Relaxed structures from a DFT study of Mo substituting for Si at the coincidence interface of tetragonal MoSi2(110) with O-terminated α-quartz SiO2(0001)

They can include metastable forms and reference structures, such as a clean host or a free molecule. Learned potentials proposed many of the starting structures, and made any amorphous part.

A periodic cell (Mo48O84Si128), relaxed in r2SCAN with the first 48 atoms held:
260
Lattice="13.5521 0 0 6.7438 11.755 0 -0.2335 0.089 22.9267" pbc="T T T"
Si 16.516 5.208 0.252
Si 14.206 8.975 0.281
Si 16.353 10.419 0.336
Si 7.395 2.476 0.444
Si 11.933 5.32 0.374
Si 7.378 5.059 0.493
Si 9.69 6.48 0.521
Si 7.354 10.395 0.459
Si 11.919 10.469 0.474
Mo 9.691 11.632 0.635
Si 2.939 2.711 0.666
Mo 9.672 3.852 0.741
Mo 14.16 3.919 0.703
Mo 7.372 7.801 0.739
Mo 16.52 7.82 0.676
Mo 18.681 11.581 0.721
Si 5.207 1.284 0.845
Mo 5.17 3.839 0.82
Si 14.221 6.475 0.783
Mo 11.906 7.844 0.814
Mo 14.148 11.671 0.774
Si 9.551 1.259 0.918
Si 5.196 6.381 0.853
Si 9.777 9.135 0.862
Si 18.684 9.075 0.961
Si 13.561 1.619 1.105
Si 11.735 5.017 20.385
Si 16.52 6.663 20.63
Si 7.005 3.799 20.745
Si 12.997 10.16 20.708
Si 10.858 0.272 20.845
Si 2.146 1.629 20.866
O 11.549 3.495 20.899
Si 7.978 8.313 20.953
O 2.802 5.294 21.49
O 13.618 8.91 21.526
O 2.365 0.235 21.636
O 16.378 7.924 21.607
O 7.434 2.557 21.688
O 6.739 5.064 21.739
O 11.591 6.006 21.662
O 17.234 10.795 21.851
O 12.468 11.173 21.883
O 11.331 1.356 22
O 8.478 7.139 22.009
O 7.2 9.367 21.969
O 1.94 2.75 22.056
Si 11.523 3.014 22.494
Si 4.038 0.555 2.946
Mo 1.808 1.877 2.882
Si 8.583 3.196 2.91
Si 13.055 3.3 2.926
Si 6.313 4.473 2.926
Si 10.813 4.494 2.856
Si 15.319 4.52 2.896
Mo 8.563 5.82 2.933
Si 10.826 7.124 2.941
Si 15.362 7.137 2.92
Si 8.525 8.405 2.939
Si 13.068 8.447 2.915
Si 8.56 11.028 2.894
Si 13.077 11.011 2.902
Si 17.558 11.026 2.887
Si 8.542 0.544 3.006
Mo 6.3 1.881 3.01
Mo 10.845 1.862 2.979
Si 4.056 3.221 2.964
Mo 4.045 5.822 3.007
Mo 13.078 5.834 2.956
Si 6.321 7.109 2.976
Si 17.546 8.412 3.019
Mo 6.307 9.72 3.012
Mo 10.796 9.736 3.019
Mo 15.334 9.721 2.999
Si 13.085 0.464 3.063
Si 0.686 1.241 5.214
Si 5.201 1.225 5.194
Si 9.73 1.242 5.2
Si 2.909 2.531 5.189
Si 7.452 2.536 5.221
Si 11.955 2.543 5.214
Mo 5.181 3.843 5.221
Mo 9.705 3.843 5.198
Mo 14.217 3.828 5.182
Si 2.914 5.153 5.221
Si 7.457 5.15 5.191
Si 11.953 5.152 5.209
Si 5.166 6.448 5.207
Si 9.677 6.437 5.177
Si 14.192 6.45 5.181
Mo 7.435 7.752 5.229
Mo 11.949 7.752 5.213
Mo 16.465 7.753 5.236
Si 5.183 9.067 5.237
Si 9.697 9.073 5.222
Si 14.214 9.073 5.192
Si 11.945 10.367 5.232
Si 16.451 10.357 5.198
Mo 9.663 11.698 5.205
Mo 14.194 11.674 5.234
Mo 18.719 11.678 5.231
Si 7.428 10.351 5.25
Si 4.06 0.544 7.442
Si 8.589 0.576 7.438
Mo 6.325 1.878 7.45
Si 15.34 7.103 7.44
Mo 10.802 9.718 7.444
Si 13.08 0.585 7.467
Mo 1.792 1.886 7.457
Mo 10.823 1.898 7.458
Si 4.07 3.185 7.457
Si 8.594 3.191 7.513
Si 13.074 3.172 7.528
Si 6.312 4.479 7.476
Si 10.83 4.458 7.534
Si 15.34 4.476 7.504
Mo 4.043 5.803 7.458
Mo 8.57 5.771 7.475
Mo 13.105 5.763 7.464
Si 6.313 7.102 7.491
Si 10.824 7.089 7.451
Si 8.576 8.395 7.489
Si 13.066 8.414 7.482
Si 17.64 8.431 7.545
Mo 6.3 9.692 7.484
Mo 15.357 9.703 7.455
Si 8.546 11.007 7.503
Si 17.612 11.024 7.479
Si 13.057 11.004 7.557
Mo 5.178 3.819 9.605
Mo 11.981 7.684 9.621
Mo 14.178 11.649 9.635
Mo 18.73 11.649 9.639
Si 0.615 1.243 9.674
Si 5.168 1.181 9.66
Si 9.814 1.247 9.743
Si 2.95 2.46 9.671
Si 7.395 2.479 9.725
Si 7.48 5.074 9.717
Si 2.982 5.19 9.716
Si 5.151 6.431 9.72
Si 9.739 6.422 9.68
Si 14.182 6.426 9.726
Mo 7.465 7.711 9.72
Mo 16.469 7.805 9.707
Si 9.791 9.075 9.727
Si 14.228 9.079 9.715
Si 16.475 10.431 9.686
Mo 9.601 11.667 9.695
Mo 9.733 3.825 9.816
Mo 14.3 3.802 9.773
Si 12.037 5.067 9.762
Si 7.401 10.313 9.761
Mo 5.178 9.096 10.248
Mo 12.093 10.325 10.426
Mo 11.994 2.473 10.766
O 9.887 3.713 11.937
Si 15.442 4.031 11.917
Si 7.555 6.749 11.931
Si 16.623 8.736 11.931
Si 8.866 11.426 11.947
Si 12.339 8.163 11.989
Si 12.809 11.799 12.164
O 3.313 3.357 12.463
O 18.235 8.854 12.517
O 5.228 1.39 12.602
O 12.408 2.059 12.594
O 0.749 0.164 12.672
O 8.642 5.891 12.769
O 13.578 7.45 12.833
O 6.239 6.717 12.932
O 15.77 9.668 12.935
O 15.117 5.195 12.998
O 9.441 10.362 13.007
O 7.412 0.087 13.111
O 11.133 8.214 13.114
Si 9.282 4.45 13.234
Si 4.322 2.46 13.4
Si 13.268 1.064 13.545
Si 5.488 7.956 13.654
Si 14.2 6.295 13.78
Si 10.377 9.403 13.891
Si 15.118 10.801 13.899
O 8.068 3.625 13.993
O 5.368 3.42 14.169
O 3.334 1.598 14.345
O 10.442 4.785 14.324
O 6.64 8.881 14.325
O 12.238 0.124 14.371
O 13.032 5.47 14.523
O 14.224 1.88 14.585
O 4.35 7.405 14.647
O 11.492 10.363 14.578
O 16.332 11.592 14.595
O 15.232 7.034 14.789
O 9.344 8.682 14.893
Si 6.785 3.473 14.982
O 14.166 10.069 14.977
Si 11.667 5.109 15.318
Si 2.091 1.769 15.369
Si 7.825 8.661 15.431
Si 17.731 11.763 15.392
Si 16.627 7.069 15.602
Si 12.7 10.194 15.652
O 6.9 2.126 15.892
O 6.652 4.746 15.964
O 7.586 7.202 16.024
O 2.307 3.148 16.153
O 11.939 3.803 16.247
O 2.153 0.465 16.315
O 10.865 1.359 16.26
O 3.331 5.623 16.274
O 11.316 6.384 16.258
O 17.971 10.466 16.342
O 12.43 8.823 16.419
O 7.711 9.827 16.527
O 12.655 11.497 16.591
O 16.518 8.26 16.689
Si 7.223 5.917 16.904
Si 6.519 1.142 17.124
Si 2.666 4.398 17.101
Si 11.33 2.614 17.16
Si 11.898 7.538 17.226
Si 8.406 11.049 17.313
Si 17.298 9.47 17.437
O 8.59 5.411 17.591
O 14.819 4.9 17.725
O 7.896 0.796 17.921
O 10.023 3.175 17.941
O 6.072 6.365 17.944
O 13.195 7.009 18.022
O 5.367 1.795 18.059
O 12.477 2.081 18.182
O 3.734 3.905 18.202
O 10.689 8.053 18.176
O 9.675 10.522 18.179
O 7.23 11.642 18.222
O 4.911 8.789 18.349
O 16.222 10.351 18.278
Si 9.351 4.469 18.65
Si 14.158 5.95 18.761
Si 4.529 2.778 19.045
Si 5.546 7.445 19.032
Si 15.324 11.52 18.966
Si 13.233 0.97 19.083
Si 10.341 9.346 19.084
O 10.56 5.327 19.313
O 15.363 6.721 19.491
O 8.236 4.031 19.728
O 13.216 5.119 19.767
O 11.719 9.819 19.774
O 14.132 10.85 19.807
O 12.146 0.081 19.906
O 9.571 0.622 19.941
O 3.431 1.961 19.922
O 4.424 6.709 19.91
O 6.861 7.833 19.908
O 0.758 1.7 20.035
O 5.613 3.511 19.983
O 9.253 8.923 20.209

A periodic cell (Mo48O84Si128), relaxed in r2SCAN with the first 48 atoms held:
260
Lattice="13.5521 0 0 6.7438 11.755 0 -0.2335 0.089 22.9267" pbc="T T T"
Si 16.516 5.208 0.252
Si 14.206 8.975 0.281
Si 16.353 10.419 0.336
Si 7.395 2.476 0.444
Si 11.933 5.32 0.374
Si 7.378 5.059 0.493
Si 9.69 6.48 0.521
Si 7.354 10.395 0.459
Si 11.919 10.469 0.474
Mo 9.691 11.632 0.635
Si 2.939 2.711 0.666
Mo 9.672 3.852 0.741
Mo 14.16 3.919 0.703
Mo 7.372 7.801 0.739
Mo 16.52 7.82 0.676
Mo 18.681 11.581 0.721
Si 5.207 1.284 0.845
Mo 5.17 3.839 0.82
Si 14.221 6.475 0.783
Mo 11.906 7.844 0.814
Mo 14.148 11.671 0.774
Si 9.551 1.259 0.918
Si 5.196 6.381 0.853
Si 9.777 9.135 0.862
Si 18.684 9.075 0.961
Si 13.561 1.619 1.105
Si 11.735 5.017 20.385
Si 16.52 6.663 20.63
Si 7.005 3.799 20.745
Si 12.997 10.16 20.708
Si 10.858 0.272 20.845
Si 2.146 1.629 20.866
O 11.549 3.495 20.899
Si 7.978 8.313 20.953
O 2.802 5.294 21.49
O 13.618 8.91 21.526
O 2.365 0.235 21.636
O 16.378 7.924 21.607
O 7.434 2.557 21.688
O 6.739 5.064 21.739
O 11.591 6.006 21.662
O 17.234 10.795 21.851
O 12.468 11.173 21.883
O 11.331 1.356 22
O 8.478 7.139 22.009
O 7.2 9.367 21.969
O 1.94 2.75 22.056
Si 11.523 3.014 22.494
Si 4.036 0.558 2.943
Mo 1.806 1.88 2.88
Si 8.58 3.199 2.913
Si 13.053 3.303 2.928
Si 6.31 4.477 2.928
Si 10.81 4.497 2.859
Si 15.316 4.524 2.897
Mo 8.561 5.823 2.937
Si 10.825 7.125 2.941
Si 15.36 7.141 2.92
Si 8.521 8.406 2.936
Si 13.065 8.448 2.913
Si 8.557 11.031 2.892
Si 13.076 11.015 2.901
Si 17.555 11.029 2.888
Si 8.542 0.549 3.004
Mo 6.298 1.886 3.01
Mo 10.841 1.867 2.983
Si 4.054 3.224 2.964
Mo 4.044 5.823 3.008
Mo 13.078 5.836 2.959
Si 6.317 7.111 2.977
Si 17.543 8.416 3.018
Mo 6.303 9.722 3.012
Mo 10.792 9.74 3.016
Mo 15.331 9.726 3.002
Si 13.08 0.467 3.064
Si 0.681 1.249 5.21
Si 5.195 1.237 5.188
Si 9.725 1.248 5.208
Si 2.904 2.536 5.187
Si 7.445 2.543 5.236
Si 11.95 2.549 5.219
Mo 5.176 3.848 5.224
Mo 9.7 3.847 5.207
Mo 14.213 3.835 5.189
Si 2.908 5.16 5.224
Si 7.453 5.153 5.197
Si 11.951 5.157 5.211
Si 9.673 6.441 5.182
Si 5.159 6.453 5.209
Si 14.187 6.455 5.181
Mo 7.431 7.758 5.232
Mo 11.941 7.76 5.214
Mo 16.461 7.757 5.236
Si 5.178 9.074 5.235
Si 9.689 9.074 5.202
Si 14.21 9.076 5.185
Si 7.422 10.358 5.246
Si 11.938 10.373 5.221
Si 16.447 10.363 5.202
Mo 9.659 11.699 5.201
Mo 14.189 11.688 5.234
Mo 18.713 11.683 5.232
Si 4.061 0.57 7.427
Si 10.82 7.099 7.449
Si 15.339 7.123 7.443
Mo 15.339 9.706 7.446
Si 8.581 0.598 7.482
Si 13.072 0.594 7.465
Mo 1.788 1.889 7.451
Mo 6.312 1.88 7.466
Mo 10.834 1.909 7.458
Si 4.059 3.206 7.451
Si 13.071 3.185 7.534
Si 6.318 4.484 7.492
Si 10.816 4.462 7.525
Si 15.338 4.482 7.519
Mo 4.024 5.818 7.463
Mo 8.57 5.789 7.475
Mo 13.089 5.786 7.482
Si 6.303 7.109 7.488
Si 8.563 8.398 7.491
Si 13.078 8.418 7.473
Si 17.636 8.446 7.538
Mo 6.298 9.703 7.485
Mo 10.812 9.718 7.46
Si 8.54 11.014 7.49
Si 13.077 11.014 7.471
Si 17.599 11.034 7.487
Si 8.565 3.178 7.55
Si 2.946 2.451 9.644
Mo 5.189 3.849 9.617
Mo 14.216 11.686 9.611
Mo 18.718 11.668 9.645
Si 0.614 1.236 9.661
Si 5.188 1.23 9.681
Si 9.735 6.438 9.69
Si 5.156 6.464 9.71
Si 14.211 6.459 9.695
Mo 7.459 7.71 9.722
Mo 11.978 7.739 9.653
Mo 16.471 7.821 9.691
Si 9.754 9.039 9.738
Si 11.905 10.354 9.74
Si 16.452 10.432 9.687
Mo 9.619 11.668 9.655
Si 9.791 1.26 9.754
Mo 9.734 3.838 9.831
Mo 14.3 3.79 9.783
Si 7.447 5.1 9.756
Si 12.066 5.093 9.763
Si 2.99 5.223 9.782
Si 14.222 9.143 9.767
Si 7.397 10.316 9.761
Mo 7.431 2.497 10.091
Mo 5.157 9.117 10.228
Mo 12.029 2.514 10.781
Si 15.619 3.958 11.868
Si 7.618 6.75 11.931
Si 16.65 8.733 11.917
Si 8.921 11.397 11.916
Si 6.82 1.24 12.028
O 10.101 3.772 11.963
Si 12.303 7.639 11.984
O 3.442 3.195 12.407
O 18.259 8.819 12.512
O 12.503 2.029 12.592
O 0.846 0.105 12.735
O 8.745 5.912 12.748
O 5.35 1.237 12.776
O 13.591 7.03 12.771
O 9.563 10.24 12.836
O 15.796 9.682 12.904
O 7.78 0.305 12.962
O 6.321 6.708 12.952
O 15.293 4.977 13.097
Si 9.406 4.484 13.232
O 11.371 8.233 13.17
Si 4.428 2.401 13.442
Si 13.346 1.04 13.56
Si 5.51 7.924 13.647
Si 14.32 6.046 13.829
Si 15.184 10.868 13.826
Si 10.39 9.319 13.852
O 8.179 3.649 13.981
O 5.471 3.421 14.155
O 12.287 0.12 14.38
O 3.422 1.608 14.427
O 10.532 4.841 14.353
O 6.604 8.86 14.381
O 14.294 1.852 14.611
O 13.177 5.249 14.626
O 4.369 7.342 14.614
O 9.284 8.482 14.669
O 14.019 10.192 14.708
O 11.308 10.312 14.723
O 16.386 11.476 14.7
O 15.27 6.955 14.773
Si 6.879 3.589 14.97
Si 2.158 1.881 15.404
Si 11.746 5.122 15.374
Si 7.865 8.72 15.402
Si 17.799 11.771 15.426
Si 16.654 7.109 15.6
Si 12.671 10.284 15.594
O 6.744 4.972 15.797
O 6.999 2.325 15.995
O 2.348 3.356 16.002
O 10.886 1.416 16.208
O 11.472 6.517 16.158
O 7.968 10.084 16.238
O 7.624 7.437 16.32
O 11.897 3.88 16.399
O 3.381 5.76 16.434
O 12.696 11.65 16.436
O 12.612 8.954 16.49
O 18.099 10.546 16.451
O 2.234 0.755 16.556
O 16.52 8.401 16.557
Si 7.275 5.994 16.927
Si 6.566 1.225 17.112
Si 2.684 4.468 17.114
Si 11.319 2.607 17.205
Si 11.994 7.641 17.198
Si 8.483 11.169 17.306
Si 17.334 9.5 17.433
O 8.629 5.369 17.545
O 14.813 4.904 17.736
O 7.914 0.784 17.91
O 10.005 3.112 18.011
O 6.102 6.271 18.003
O 5.396 1.803 18.073
O 13.221 7.048 18.051
O 10.725 8.118 18.093
O 12.474 2.026 18.186
O 3.717 3.869 18.192
O 9.692 10.566 18.202
O 7.205 11.556 18.202
O 4.903 8.71 18.311
O 16.247 10.349 18.294
Si 9.356 4.451 18.654
Si 14.161 5.96 18.771
Si 5.553 7.397 19.038
Si 15.331 11.515 18.967
Si 13.241 0.911 19.073
Si 4.533 2.772 19.051
Si 10.347 9.357 19.069
O 10.565 5.321 19.302
O 15.377 6.727 19.485
O 8.224 4.055 19.725
O 13.217 5.128 19.772
O 11.717 9.811 19.783
O 14.132 10.848 19.801
O 9.572 0.624 19.942
O 3.443 1.956 19.936
O 4.43 6.685 19.927
O 6.854 7.833 19.912
O 18.894 11.803 19.918
O 0.776 1.658 20.004
O 5.607 3.519 19.99
O 9.252 8.892 20.172

A periodic cell (Mo48O84Si128), relaxed in r2SCAN with the first 48 atoms held:
260
Lattice="13.5521 0 0 6.7438 11.755 0 -0.2335 0.089 22.9267" pbc="T T T"
Si 16.516 5.208 0.252
Si 14.206 8.975 0.281
Si 16.353 10.419 0.336
Si 7.395 2.476 0.444
Si 11.933 5.32 0.374
Si 7.378 5.059 0.493
Si 9.69 6.48 0.521
Si 7.354 10.395 0.459
Si 11.919 10.469 0.474
Mo 9.691 11.632 0.635
Si 2.939 2.711 0.666
Mo 9.672 3.852 0.741
Mo 14.16 3.919 0.703
Mo 7.372 7.801 0.739
Mo 16.52 7.82 0.676
Mo 18.681 11.581 0.721
Si 5.207 1.284 0.845
Mo 5.17 3.839 0.82
Si 14.221 6.475 0.783
Mo 11.906 7.844 0.814
Mo 14.148 11.671 0.774
Si 9.551 1.259 0.918
Si 5.196 6.381 0.853
Si 9.777 9.135 0.862
Si 18.684 9.075 0.961
Si 13.561 1.619 1.105
Si 11.735 5.017 20.385
Si 16.52 6.663 20.63
Si 7.005 3.799 20.745
Si 12.997 10.16 20.708
Si 10.858 0.272 20.845
Si 2.146 1.629 20.866
O 11.549 3.495 20.899
Si 7.978 8.313 20.953
O 2.802 5.294 21.49
O 13.618 8.91 21.526
O 2.365 0.235 21.636
O 16.378 7.924 21.607
O 7.434 2.557 21.688
O 6.739 5.064 21.739
O 11.591 6.006 21.662
O 17.234 10.795 21.851
O 12.468 11.173 21.883
O 11.331 1.356 22
O 8.478 7.139 22.009
O 7.2 9.367 21.969
O 1.94 2.75 22.056
Si 11.523 3.014 22.494
Si 4.029 0.564 2.942
Mo 1.801 1.885 2.887
Si 8.577 3.207 2.91
Si 13.051 3.31 2.926
Si 6.304 4.485 2.927
Si 10.807 4.505 2.856
Si 15.311 4.532 2.896
Mo 8.557 5.831 2.942
Si 10.82 7.133 2.941
Si 15.355 7.15 2.922
Si 8.516 8.413 2.935
Si 13.06 8.456 2.914
Si 8.551 11.037 2.891
Si 13.069 11.022 2.905
Si 17.549 11.036 2.885
Si 8.533 0.554 3.007
Mo 6.289 1.895 3.011
Mo 10.835 1.875 2.988
Si 4.049 3.232 2.965
Mo 4.038 5.833 3.013
Mo 13.073 5.845 2.964
Si 6.313 7.119 2.981
Si 17.535 8.422 3.019
Mo 6.297 9.728 3.016
Mo 10.787 9.746 3.023
Mo 15.326 9.73 3.009
Si 13.072 0.473 3.066
Si 5.189 1.249 5.187
Si 0.672 1.262 5.207
Si 9.717 1.261 5.202
Si 2.894 2.551 5.187
Si 7.436 2.557 5.223
Si 11.942 2.562 5.215
Mo 5.168 3.864 5.231
Mo 9.692 3.866 5.212
Mo 14.203 3.852 5.198
Si 7.445 5.169 5.194
Si 11.943 5.173 5.209
Si 16.453 5.174 5.228
Si 5.148 6.466 5.214
Si 9.661 6.459 5.187
Si 14.179 6.469 5.182
Mo 7.424 7.771 5.242
Mo 11.933 7.775 5.229
Si 5.166 9.086 5.235
Si 9.678 9.088 5.212
Si 14.2 9.097 5.195
Si 7.411 10.366 5.247
Si 11.922 10.384 5.238
Si 16.431 10.379 5.208
Mo 9.65 11.712 5.212
Mo 14.18 11.701 5.233
Mo 18.704 11.692 5.239
Mo 16.448 7.773 5.251
Si 4.037 0.587 7.426
Si 10.804 7.126 7.447
Si 15.32 7.143 7.45
Si 8.57 0.613 7.461
Si 13.057 0.614 7.46
Mo 1.771 1.908 7.454
Mo 6.308 1.9 7.463
Mo 10.814 1.927 7.459
Si 4.053 3.221 7.459
Si 8.581 3.216 7.505
Si 13.062 3.2 7.529
Si 6.298 4.508 7.494
Si 10.822 4.485 7.532
Si 15.32 4.503 7.527
Mo 4.024 5.833 7.483
Mo 8.552 5.796 7.502
Mo 13.078 5.811 7.492
Si 6.298 7.135 7.473
Si 8.581 8.432 7.542
Si 13.056 8.437 7.484
Si 17.605 8.467 7.54
Mo 6.269 9.713 7.495
Mo 10.776 9.731 7.483
Mo 15.308 9.755 7.485
Si 8.519 11.025 7.482
Si 13.045 11.051 7.493
Si 17.579 11.053 7.497
Si 5.129 1.282 9.631
Si 2.928 2.471 9.643
Mo 5.148 3.865 9.611
Mo 9.596 11.69 9.647
Mo 18.703 11.69 9.64
Si 9.789 1.283 9.714
Si 14.143 1.254 9.665
Si 7.38 2.565 9.736
Si 9.759 6.438 9.676
Si 5.14 6.481 9.725
Si 14.193 6.458 9.702
Mo 7.517 7.764 9.735
Mo 11.928 7.779 9.697
Mo 16.443 7.85 9.697
Si 7.377 10.348 9.734
Si 11.848 10.385 9.719
Si 16.41 10.487 9.74
Mo 14.121 11.733 9.691
Mo 9.747 3.845 9.786
Mo 14.287 3.805 9.791
Si 7.475 5.093 9.78
Si 12.035 5.071 9.762
Si 2.957 5.246 9.775
Si 14.201 9.15 9.768
Mo 5.114 9.131 10.198
Mo 9.647 9.037 10.417
Mo 11.983 2.49 10.782
Si 6.789 0.561 11.923
O 10.081 3.643 11.949
Si 15.653 3.934 11.852
Si 7.71 6.666 11.899
Si 16.675 8.744 11.924
Si 8.963 11.326 11.906
Si 12.337 7.505 11.994
O 3.537 3.206 12.323
O 5.447 1.283 12.542
O 12.575 1.865 12.549
O 18.278 8.779 12.523
O 9.682 9.885 12.505
O 13.666 6.92 12.724
O 8.818 5.85 12.767
O 7.663 11.61 12.848
O 6.392 6.683 12.898
O 15.812 9.658 12.94
O 15.339 4.876 13.148
O 7.719 0.259 13.224
Si 9.464 4.407 13.227
Si 4.527 2.378 13.328
O 11.407 7.966 13.26
Si 13.428 0.93 13.551
Si 5.57 7.879 13.616
Si 14.39 5.993 13.839
Si 10.486 9.189 13.768
Si 15.246 10.791 13.947
O 8.25 3.599 14.008
O 5.567 3.376 14.06
O 3.543 1.589 14.348
O 10.636 4.765 14.299
O 6.663 8.835 14.328
O 11.464 10.295 14.429
O 12.389 0.083 14.465
O 0.867 1.818 14.497
O 4.471 7.27 14.617
O 13.243 5.273 14.699
O 15.36 6.946 14.717
O 9.344 8.616 14.722
O 16.488 11.41 14.736
O 14.139 10.069 14.874
Si 6.923 3.536 14.954
Si 2.261 1.821 15.328
Si 11.784 5.09 15.38
Si 7.877 8.71 15.399
Si 12.673 10.249 15.536
Si 17.88 11.742 15.48
Si 16.73 7.066 15.575
O 6.746 4.912 15.788
O 6.992 2.282 15.988
O 2.404 3.268 16.006
O 10.916 1.396 16.228
O 11.42 6.462 16.171
O 7.675 7.362 16.225
O 7.872 10.018 16.317
O 2.306 0.633 16.422
O 11.929 3.854 16.407
O 3.401 5.703 16.399
O 12.416 8.947 16.43
O 12.63 11.633 16.352
O 16.604 8.363 16.53
O 18.163 10.536 16.524
Si 7.283 5.958 16.895
Si 6.545 1.168 17.082
Si 2.709 4.416 17.096
Si 11.33 2.597 17.22
Si 11.958 7.597 17.189
Si 8.498 11.138 17.287
Si 17.363 9.468 17.449
O 8.629 5.345 17.535
O 14.845 4.87 17.726
O 7.897 0.692 17.854
O 13.27 7.045 17.949
O 10.004 3.102 18.004
O 6.114 6.283 17.966
O 5.4 1.745 18.077
O 12.475 2.035 18.215
O 3.751 3.841 18.176
O 10.736 8.043 18.162
O 9.713 10.514 18.159
O 7.271 11.627 18.2
O 16.237 10.29 18.284
O 4.916 8.696 18.351
Si 9.355 4.439 18.653
Si 14.177 5.955 18.73
Si 15.336 11.473 18.947
Si 4.547 2.738 19.046
Si 5.565 7.37 19.044
Si 13.251 0.923 19.091
Si 10.355 9.331 19.073
O 10.557 5.309 19.306
O 15.381 6.72 19.471
O 8.221 4.048 19.721
O 13.197 5.157 19.727
O 11.722 9.813 19.775
O 14.139 10.838 19.806
O 9.585 0.598 19.905
O 3.439 1.941 19.924
O 4.434 6.656 19.924
O 6.867 7.801 19.915
O 18.907 11.798 19.923
O 0.763 1.682 20.032
O 5.617 3.496 19.981
O 9.247 8.909 20.178
